Relaxed structures from a DFT study of Al(C2H5)(acac) adsorbed on Al-terminated NiAl(100)

They can include metastable forms and reference structures, such as a clean host or a free molecule. Learned potentials proposed many of the starting structures, and made any amorphous part.

A slab (Al73C7H12Ni54O2), relaxed in rev-vdW-DF2 with the first 72 atoms held:
148
Lattice="12.2214 0 0 0 12.2214 0 0 0 27.5" pbc="T T F"
Al 2.037 0 6
Al 6.111 0 6
Al 10.184 0 6
Al 0 2.037 6
Al 4.074 2.037 6
Al 8.148 2.037 6
Al 2.037 4.074 6
Al 6.111 4.074 6
Al 10.184 4.074 6
Al 0 6.111 6
Al 4.074 6.111 6
Al 8.148 6.111 6
Al 2.037 8.148 6
Al 6.111 8.148 6
Al 10.184 8.148 6
Al 0 10.184 6
Al 4.074 10.184 6
Al 8.148 10.184 6
Ni 0 0 7.44
Ni 4.074 0 7.44
Ni 8.148 0 7.44
Ni 2.037 2.037 7.44
Ni 6.111 2.037 7.44
Ni 10.184 2.037 7.44
Ni 0 4.074 7.44
Ni 4.074 4.074 7.44
Ni 8.148 4.074 7.44
Ni 2.037 6.111 7.44
Ni 6.111 6.111 7.44
Ni 10.184 6.111 7.44
Ni 0 8.148 7.44
Ni 4.074 8.148 7.44
Ni 8.148 8.148 7.44
Ni 2.037 10.184 7.44
Ni 6.111 10.184 7.44
Ni 10.184 10.184 7.44
Al 2.037 0 8.881
Al 6.111 0 8.881
Al 10.184 0 8.881
Al 0 2.037 8.881
Al 4.074 2.037 8.881
Al 8.148 2.037 8.881
Al 2.037 4.074 8.881
Al 6.111 4.074 8.881
Al 10.184 4.074 8.881
Al 0 6.111 8.881
Al 4.074 6.111 8.881
Al 8.148 6.111 8.881
Al 2.037 8.148 8.881
Al 6.111 8.148 8.881
Al 10.184 8.148 8.881
Al 0 10.184 8.881
Al 4.074 10.184 8.881
Al 8.148 10.184 8.881
Ni 0 0 10.321
Ni 4.074 0 10.321
Ni 8.148 0 10.321
Ni 2.037 2.037 10.321
Ni 6.111 2.037 10.321
Ni 10.184 2.037 10.321
Ni 0 4.074 10.321
Ni 4.074 4.074 10.321
Ni 8.148 4.074 10.321
Ni 2.037 6.111 10.321
Ni 6.111 6.111 10.321
Ni 10.184 6.111 10.321
Ni 0 8.148 10.321
Ni 4.074 8.148 10.321
Ni 8.148 8.148 10.321
Ni 2.037 10.184 10.321
Ni 6.111 10.184 10.321
Ni 10.184 10.184 10.321
Al 6.111 4.093 11.732
Al 10.17 0.017 11.781
Al 4.037 2.019 11.752
Al 8.146 2.044 11.787
Al 12.197 2.038 11.799
Al 2.013 4.064 11.78
Al 10.189 4.068 11.784
Al 0.033 6.101 11.787
Al 4.072 6.118 11.786
Al 8.162 6.119 11.764
Al 2.059 8.118 11.785
Al 6.114 8.158 11.767
Al 10.209 8.161 11.755
Al 0 10.178 11.763
Al 4.078 10.166 11.786
Al 8.158 10.215 11.772
Al 2.03 12.214 11.776
Al 6.104 12.214 11.771
Ni 6.059 2.062 13.148
Ni 4.068 4.054 13.2
Ni 8.151 4.067 13.231
Ni 6.118 6.147 13.219
Ni 10.233 6.143 13.211
Ni 0.029 8.148 13.237
Ni 8.211 8.194 13.186
Ni 2.039 10.133 13.193
Ni 6.119 10.179 13.215
Ni 12.182 12.199 13.201
Ni 8.139 0.068 13.266
Ni 2.007 1.986 13.339
Ni 12.173 4.064 13.292
Ni 2.106 6.097 13.348
Ni 10.205 10.198 13.257
Ni 4.063 12.201 13.299
Ni 10.082 2.055 13.375
Ni 4.098 8.106 13.36
Al 6.144 4.139 14.5
Al 4.076 2.013 14.583
Al 12.168 1.999 14.634
Al 2.028 4.037 14.585
Al 0.023 6.116 14.643
Al 8.187 6.162 14.572
Al 6.203 8.165 14.602
Al 10.212 8.16 14.613
Al 0.019 10.181 14.635
Al 4.083 10.172 14.645
Al 8.152 10.216 14.619
Al 1.981 12.135 14.605
Al 6.124 12.205 14.615
Al 10.134 4.134 14.66
Al 4.136 6.047 14.732
Al 2.038 8.152 14.661
Al 10.168 12.213 14.652
Al 7.995 2.052 14.814
O 5.869 4.308 16.313
O 4.334 2.178 16.442
C 4.688 5.176 16.609
Al 6.199 2.537 16.855
C 3.398 3.011 17.08
C 3.56 4.363 17.109
H 1.854 1.516 17.175
H 5.97 6.804 17.252
C 5.136 6.2 17.645
H 2.795 4.922 17.658
C 2.354 2.254 17.827
H 4.309 6.884 17.892
H 1.595 2.927 18.249
H 2.828 1.688 18.647
H 5.476 5.708 18.574
C 6.446 2.34 18.799
H 8.629 2.568 18.813
H 6.444 1.268 19.061
H 7.755 4.084 19.074
H 5.569 2.78 19.309
C 7.74 3.004 19.297
H 7.875 2.894 20.385

A slab (Al73C7H12Ni54O2), relaxed in rev-vdW-DF2 with the first 72 atoms held:
148
Lattice="12.2214 0 0 0 12.2214 0 0 0 27.5" pbc="T T F"
Al 2.037 0 6
Al 6.111 0 6
Al 10.184 0 6
Al 0 2.037 6
Al 4.074 2.037 6
Al 8.148 2.037 6
Al 2.037 4.074 6
Al 6.111 4.074 6
Al 10.184 4.074 6
Al 0 6.111 6
Al 4.074 6.111 6
Al 8.148 6.111 6
Al 2.037 8.148 6
Al 6.111 8.148 6
Al 10.184 8.148 6
Al 0 10.184 6
Al 4.074 10.184 6
Al 8.148 10.184 6
Ni 0 0 7.44
Ni 4.074 0 7.44
Ni 8.148 0 7.44
Ni 2.037 2.037 7.44
Ni 6.111 2.037 7.44
Ni 10.184 2.037 7.44
Ni 0 4.074 7.44
Ni 4.074 4.074 7.44
Ni 8.148 4.074 7.44
Ni 2.037 6.111 7.44
Ni 6.111 6.111 7.44
Ni 10.184 6.111 7.44
Ni 0 8.148 7.44
Ni 4.074 8.148 7.44
Ni 8.148 8.148 7.44
Ni 2.037 10.184 7.44
Ni 6.111 10.184 7.44
Ni 10.184 10.184 7.44
Al 2.037 0 8.881
Al 6.111 0 8.881
Al 10.184 0 8.881
Al 0 2.037 8.881
Al 4.074 2.037 8.881
Al 8.148 2.037 8.881
Al 2.037 4.074 8.881
Al 6.111 4.074 8.881
Al 10.184 4.074 8.881
Al 0 6.111 8.881
Al 4.074 6.111 8.881
Al 8.148 6.111 8.881
Al 2.037 8.148 8.881
Al 6.111 8.148 8.881
Al 10.184 8.148 8.881
Al 0 10.184 8.881
Al 4.074 10.184 8.881
Al 8.148 10.184 8.881
Ni 0 0 10.321
Ni 4.074 0 10.321
Ni 8.148 0 10.321
Ni 2.037 2.037 10.321
Ni 6.111 2.037 10.321
Ni 10.184 2.037 10.321
Ni 0 4.074 10.321
Ni 4.074 4.074 10.321
Ni 8.148 4.074 10.321
Ni 2.037 6.111 10.321
Ni 6.111 6.111 10.321
Ni 10.184 6.111 10.321
Ni 0 8.148 10.321
Ni 4.074 8.148 10.321
Ni 8.148 8.148 10.321
Ni 2.037 10.184 10.321
Ni 6.111 10.184 10.321
Ni 10.184 10.184 10.321
Al 2.036 0.004 11.791
Al 10.179 0.011 11.752
Al 4.071 2.032 11.766
Al 8.159 2.03 11.752
Al 0.013 2.057 11.786
Al 2.036 4.064 11.787
Al 6.114 4.075 11.772
Al 10.205 4.086 11.785
Al 4.088 6.116 11.778
Al 8.152 6.111 11.791
Al 12.212 6.11 11.787
Al 6.09 8.133 11.788
Al 10.178 8.145 11.767
Al 2.041 8.161 11.777
Al 0.001 10.188 11.772
Al 4.059 10.164 11.79
Al 8.135 10.186 11.754
Al 6.113 12.21 11.753
Ni 12.2 0.024 13.214
Ni 6.162 1.981 13.184
Ni 10.174 2.026 13.204
Ni 8.172 4.049 13.209
Ni 4.064 4.08 13.239
Ni 2.045 6.12 13.197
Ni 0.006 8.137 13.24
Ni 8.128 8.162 13.234
Ni 6.118 10.195 13.193
Ni 10.128 10.235 13.179
Ni 4.09 12.203 13.224
Ni 8.146 -0.001 13.267
Ni 2.048 2.057 13.337
Ni 0.041 4.115 13.319
Ni 6.109 6.095 13.335
Ni 10.207 6.122 13.335
Ni 2.02 10.181 13.332
Ni 4.022 8.101 13.368
Al 2.028 0.005 14.635
Al 10.186 0.013 14.628
Al 4.142 2.025 14.56
Al 8.162 2.039 14.629
Al 12.19 2.042 14.629
Al 6.14 3.998 14.58
Al 10.189 4.042 14.63
Al 8.156 6.096 14.634
Al 6.11 8.181 14.619
Al 10.173 8.216 14.562
Al 4.104 10.19 14.63
Al 8.129 10.184 14.631
Al 12.143 10.213 14.578
Al 6.107 12.201 14.632
Al 2.05 4.093 14.716
Al 4.082 6.048 14.663
Al 0.019 6.123 14.716
Al 1.972 8.157 14.667
O 3.692 5.757 16.421
O 1.677 7.768 16.426
C 2.502 4.718 16.638
C 0.642 6.573 16.639
H 3.989 3.194 17.102
H 11.33 8.052 17.104
C 1.49 5.564 17.396
C 3.083 3.647 17.538
C 11.788 7.147 17.539
Al 2.903 6.98 17.567
H 5.981 7.599 17.602
H 2.34 2.847 17.692
H 10.991 6.4 17.69
H 0.927 4.998 18.147
H 4.03 9.146 18.192
H 3.359 4.058 18.528
H 12.196 7.423 18.53
C 5.57 7.665 18.625
C 4.102 8.127 18.617
H 5.683 6.664 19.072
H 6.221 8.354 19.186
H 3.728 8.219 19.651

A slab (Al73C7H12Ni54O2), relaxed in rev-vdW-DF2 with the first 72 atoms held:
148
Lattice="12.2214 0 0 0 12.2214 0 0 0 27.5" pbc="T T F"
Al 2.037 0 6
Al 6.111 0 6
Al 10.184 0 6
Al 0 2.037 6
Al 4.074 2.037 6
Al 8.148 2.037 6
Al 2.037 4.074 6
Al 6.111 4.074 6
Al 10.184 4.074 6
Al 0 6.111 6
Al 4.074 6.111 6
Al 8.148 6.111 6
Al 2.037 8.148 6
Al 6.111 8.148 6
Al 10.184 8.148 6
Al 0 10.184 6
Al 4.074 10.184 6
Al 8.148 10.184 6
Ni 0 0 7.44
Ni 4.074 0 7.44
Ni 8.148 0 7.44
Ni 2.037 2.037 7.44
Ni 6.111 2.037 7.44
Ni 10.184 2.037 7.44
Ni 0 4.074 7.44
Ni 4.074 4.074 7.44
Ni 8.148 4.074 7.44
Ni 2.037 6.111 7.44
Ni 6.111 6.111 7.44
Ni 10.184 6.111 7.44
Ni 0 8.148 7.44
Ni 4.074 8.148 7.44
Ni 8.148 8.148 7.44
Ni 2.037 10.184 7.44
Ni 6.111 10.184 7.44
Ni 10.184 10.184 7.44
Al 2.037 0 8.881
Al 6.111 0 8.881
Al 10.184 0 8.881
Al 0 2.037 8.881
Al 4.074 2.037 8.881
Al 8.148 2.037 8.881
Al 2.037 4.074 8.881
Al 6.111 4.074 8.881
Al 10.184 4.074 8.881
Al 0 6.111 8.881
Al 4.074 6.111 8.881
Al 8.148 6.111 8.881
Al 2.037 8.148 8.881
Al 6.111 8.148 8.881
Al 10.184 8.148 8.881
Al 0 10.184 8.881
Al 4.074 10.184 8.881
Al 8.148 10.184 8.881
Ni 0 0 10.321
Ni 4.074 0 10.321
Ni 8.148 0 10.321
Ni 2.037 2.037 10.321
Ni 6.111 2.037 10.321
Ni 10.184 2.037 10.321
Ni 0 4.074 10.321
Ni 4.074 4.074 10.321
Ni 8.148 4.074 10.321
Ni 2.037 6.111 10.321
Ni 6.111 6.111 10.321
Ni 10.184 6.111 10.321
Ni 0 8.148 10.321
Ni 4.074 8.148 10.321
Ni 8.148 8.148 10.321
Ni 2.037 10.184 10.321
Ni 6.111 10.184 10.321
Ni 10.184 10.184 10.321
Al 6.111 4.093 11.732
Al 10.17 0.017 11.781
Al 4.037 2.019 11.753
Al 8.146 2.043 11.787
Al 12.197 2.038 11.799
Al 2.013 4.064 11.78
Al 10.189 4.068 11.784
Al 0.033 6.101 11.787
Al 4.072 6.118 11.787
Al 8.163 6.119 11.764
Al 2.059 8.118 11.785
Al 6.114 8.158 11.767
Al 10.21 8.161 11.755
Al -0.001 10.178 11.763
Al 4.078 10.166 11.786
Al 8.158 10.215 11.772
Al 2.03 12.214 11.776
Al 6.104 12.213 11.771
Ni 6.059 2.062 13.148
Ni 4.068 4.054 13.2
Ni 8.151 4.067 13.231
Ni 6.119 6.147 13.219
Ni 10.234 6.143 13.211
Ni 0.029 8.148 13.237
Ni 8.211 8.194 13.186
Ni 2.039 10.133 13.193
Ni 6.119 10.179 13.216
Ni 12.182 12.199 13.201
Ni 8.139 0.067 13.266
Ni 2.007 1.986 13.339
Ni 12.173 4.064 13.292
Ni 2.106 6.097 13.349
Ni 10.205 10.198 13.257
Ni 4.063 12.201 13.299
Ni 10.082 2.055 13.374
Ni 4.098 8.106 13.36
Al 6.145 4.139 14.5
Al 4.076 2.013 14.583
Al 12.168 1.999 14.634
Al 2.029 4.037 14.585
Al 0.024 6.116 14.643
Al 8.187 6.162 14.572
Al 6.203 8.165 14.602
Al 10.212 8.16 14.613
Al 0.019 10.181 14.635
Al 4.083 10.172 14.645
Al 8.152 10.216 14.619
Al 1.981 12.135 14.605
Al 6.124 12.205 14.615
Al 10.135 4.134 14.66
Al 4.137 6.047 14.733
Al 2.038 8.152 14.661
Al 10.168 12.213 14.652
Al 7.996 2.051 14.813
O 5.87 4.306 16.312
O 4.332 2.177 16.441
C 4.691 5.175 16.61
Al 6.198 2.534 16.855
C 3.398 3.011 17.08
C 3.561 4.363 17.11
H 1.852 1.519 17.174
H 5.975 6.801 17.253
C 5.141 6.198 17.646
H 2.797 4.923 17.659
C 2.353 2.256 17.826
H 4.315 6.882 17.896
H 1.594 2.929 18.248
H 2.826 1.69 18.646
H 5.482 5.704 18.574
C 6.441 2.338 18.799
H 8.629 2.514 18.813
H 6.413 1.267 19.065
H 7.791 4.051 19.068
H 5.574 2.801 19.306
C 7.751 2.974 19.295
H 7.882 2.865 20.384

A slab (Al73C7H12Ni54O2), relaxed in rev-vdW-DF2 with the first 72 atoms held:
148
Lattice="12.2214 0 0 0 12.2214 0 0 0 27.5" pbc="T T F"
Al 2.037 0 6
Al 6.111 0 6
Al 10.184 0 6
Al 0 2.037 6
Al 4.074 2.037 6
Al 8.148 2.037 6
Al 2.037 4.074 6
Al 6.111 4.074 6
Al 10.184 4.074 6
Al 0 6.111 6
Al 4.074 6.111 6
Al 8.148 6.111 6
Al 2.037 8.148 6
Al 6.111 8.148 6
Al 10.184 8.148 6
Al 0 10.184 6
Al 4.074 10.184 6
Al 8.148 10.184 6
Ni 0 0 7.44
Ni 4.074 0 7.44
Ni 8.148 0 7.44
Ni 2.037 2.037 7.44
Ni 6.111 2.037 7.44
Ni 10.184 2.037 7.44
Ni 0 4.074 7.44
Ni 4.074 4.074 7.44
Ni 8.148 4.074 7.44
Ni 2.037 6.111 7.44
Ni 6.111 6.111 7.44
Ni 10.184 6.111 7.44
Ni 0 8.148 7.44
Ni 4.074 8.148 7.44
Ni 8.148 8.148 7.44
Ni 2.037 10.184 7.44
Ni 6.111 10.184 7.44
Ni 10.184 10.184 7.44
Al 2.037 0 8.881
Al 6.111 0 8.881
Al 10.184 0 8.881
Al 0 2.037 8.881
Al 4.074 2.037 8.881
Al 8.148 2.037 8.881
Al 2.037 4.074 8.881
Al 6.111 4.074 8.881
Al 10.184 4.074 8.881
Al 0 6.111 8.881
Al 4.074 6.111 8.881
Al 8.148 6.111 8.881
Al 2.037 8.148 8.881
Al 6.111 8.148 8.881
Al 10.184 8.148 8.881
Al 0 10.184 8.881
Al 4.074 10.184 8.881
Al 8.148 10.184 8.881
Ni 0 0 10.321
Ni 4.074 0 10.321
Ni 8.148 0 10.321
Ni 2.037 2.037 10.321
Ni 6.111 2.037 10.321
Ni 10.184 2.037 10.321
Ni 0 4.074 10.321
Ni 4.074 4.074 10.321
Ni 8.148 4.074 10.321
Ni 2.037 6.111 10.321
Ni 6.111 6.111 10.321
Ni 10.184 6.111 10.321
Ni 0 8.148 10.321
Ni 4.074 8.148 10.321
Ni 8.148 8.148 10.321
Ni 2.037 10.184 10.321
Ni 6.111 10.184 10.321
Ni 10.184 10.184 10.321
Al 4.055 2.036 11.732
Al 6.103 0.004 11.787
Al 8.155 2.044 11.772
Al 12.211 2.034 11.768
Al 2.03 4.074 11.786
Al 6.13 4.112 11.753
Al 10.203 4.069 11.786
Al 0.03 6.089 11.784
Al 4.084 6.134 11.779
Al 8.156 6.118 11.776
Al 2.046 8.115 11.787
Al 10.19 8.148 11.762
Al 6.109 8.172 11.799
Al 4.079 10.18 11.784
Al 8.13 10.2 11.781
Al 12.208 10.16 11.754
Al 2.028 12.206 11.765
Al 10.154 12.212 11.773
Ni 6.085 2.092 13.147
Ni 2.003 2.026 13.222
Ni 10.188 2.029 13.218
Ni 4.097 4.077 13.201
Ni 10.238 6.109 13.192
Ni 12.22 8.12 13.235
Ni 8.171 8.187 13.202
Ni 2.003 10.134 13.212
Ni 4.078 12.219 13.231
Ni 12.175 12.158 13.187
Ni 8.08 0.011 13.265
Ni 8.169 4.083 13.299
Ni 2.053 6.04 13.344
Ni 6.163 6.14 13.342
Ni 4.081 8.194 13.294
Ni 10.17 10.164 13.256
Ni 0.041 4.05 13.358
Ni 6.091 10.29 13.369
Al 4.011 2.004 14.505
Al 12.203 1.945 14.602
Al 8.162 2.024 14.623
Al 6.14 4.072 14.589
Al 10.198 4.065 14.645
Al 4.11 6.114 14.583
Al 8.237 6.166 14.604
Al 2.029 8.122 14.644
Al 10.189 8.129 14.636
Al 6.148 8.205 14.627
Al 8.154 10.204 14.65
Al 12.208 10.157 14.614
Al 1.984 12.18 14.574
Al 10.152 12.216 14.619
Al 2.099 4.01 14.728
Al 12.219 6.11 14.661
Al 4.013 10.234 14.659
Al 6.093 0.154 14.807
O 3.847 2.292 16.319
O 5.972 3.831 16.457
C 2.973 3.468 16.608
Al 5.619 1.954 16.855
C 3.776 4.609 17.089
C 5.128 4.78 17.063
H 6.602 6.347 17.096
H 1.351 2.185 17.263
C 1.952 3.023 17.649
H 3.209 5.384 17.616
C 5.865 5.869 17.766
H 1.265 3.849 17.892
H 5.177 6.639 18.14
H 2.447 2.691 18.579
H 6.427 5.448 18.615
C 5.87 1.567 18.773
H 6.788 0.959 18.863
H 5.044 0.876 19.032
H 6.784 3.383 19.583
H 5.016 3.362 19.715
C 5.917 2.732 19.771
H 6.002 2.379 20.812
